Simulation summary

At the r2SCAN meta-GGA level, Rh2 Si1 (Pnma, No. 62) shows a volume of 13.1 Å³ per atom.